Task: estimate the PBEsol result for orthorhombic ordered Mg0.75Zn0.25O (space group Cmmm).
Answer: V/N 9.6 Å³ per atom